DFT results

We ran DFT (PBEsol) on Cs4NaLiB2P4 [Cm] and found that its average volume per atom is 29.5 Å³ per atom. We ran HSE06+D3 on Hf2SnS4Se2 [P3m1] (at 1 GPa) and found that its average volume per atom is 23.0 Å³ per atom.